DFT results

GFN1-xTB (tight binding) run on Bi2Te2Se (R3m), -0.8% uniaxial strain along [1-100] finished: energy relative to the unstrained cell = 0.185 meV/atom, uniaxial stress, positive in tension = -0.229 GPa
r²SCAN run on akimotoite (magnesium metasilicate) (R-3), under biaxial strain of +3% in the (0001) plane, other dimensions fixed finished: energy relative to the unstrained cell = 27.82 meV/atom, mean in-plane stress, positive in tension = 16.56 GPa
EAM (force field) run on Zr₆CoAl₂ (P-62m), under uniaxial strain of +4.5% in the [11-20] direction (remark: doubtful: it relaxed to a cell whose proportions differ from the given one's by over 8%) finished: energy relative to the unstrained cell = 7.874 meV/atom, uniaxial stress, positive in tension = 2.464 GPa
MACE-MPA-0 (machine-learned potential) run on LaPdGa₂ (Cmmm), under uniaxial strain of -3% in the [001] direction finished: energy relative to the unstrained cell = 3.560 meV/atom, uniaxial stress, positive in tension = -1.643 GPa
PBEsol run on ScZnAlO₄ (R3m), -2% biaxial strain parallel to (0001) finished: energy relative to the unstrained cell = 9.286 meV/atom, mean in-plane stress, positive in tension = -6.842 GPa
PBE run on In₂Ga₂PSb₃ (Amm2), under biaxial strain of +2.4% in the (001) plane, other dimensions fixed finished: energy relative to the unstrained cell = 10.19 meV/atom, mean in-plane stress, positive in tension = 2.071 GPa
PET-MAD-S 1.6 (machine-learned potential) run on CsHgBr₃ (Pm-3m), under uniaxial strain of -3% in the [111] direction finished: energy relative to the unstrained cell = 3.011 meV/atom, uniaxial stress, positive in tension = -0.908 GPa
PBEsol run on Ba₂Zn₃As₂O₂ (I4/mmm), +3% biaxial strain parallel to (100) (remark: doubtful) finished: energy relative to the unstrained cell = 10.82 meV/atom
PBEsol run on CsAlO2 (Fd-3m), -1% biaxial strain in the (001) plane finished: energy relative to the unstrained cell = 1.161 meV/atom, mean in-plane stress, positive in tension = -1.033 GPa
MACE-MPA-0 (machine-learned potential) run on Hf₂ZrCr₂N₅ (R3m), +0.5% biaxial strain parallel to (0001) finished: energy relative to the unstrained cell = 0.681 meV/atom, mean in-plane stress, positive in tension = 2.055 GPa
PBE run on ordered In₀.₅Al₀.₅P (P-4m2), +0.8% biaxial strain parallel to (001) finished: energy relative to the unstrained cell = 0.866 meV/atom, mean in-plane stress, positive in tension = 0.822 GPa
MACE-MPA-0 (machine-learned potential) run on SiC4 (R3m), -1% biaxial strain in the (0001) plane finished: energy relative to the unstrained cell = 3.295 meV/atom, mean in-plane stress, positive in tension = -6.999 GPa
PET-OMat-S (machine-learned potential) run on LaZrBr₂, 2D sheet, under an in-plane biaxial strain of +3.6% finished: energy relative to the unstrained cell = 17.92 meV/atom, mean in-plane stress, positive in tension = 2.413 N/m
PBE run on ordered Ge₀.₂₅Si₀.₇₅ (Fmm2), -2% biaxial strain parallel to (100) finished: energy relative to the unstrained cell = 9.155 meV/atom, mean in-plane stress, positive in tension = -3.276 GPa
PBE run on SnGeSb₄Te₈ (Cm), under uniaxial strain of +2% in the [001] direction finished: energy relative to the unstrained cell = 1.814 meV/atom, uniaxial stress, positive in tension = 0.760 GPa
PBEsol run on Ta3NbO10 (Amm2), +1% uniaxial strain along [100] finished: energy relative to the unstrained cell = 1.106 meV/atom, uniaxial stress, positive in tension = 2.016 GPa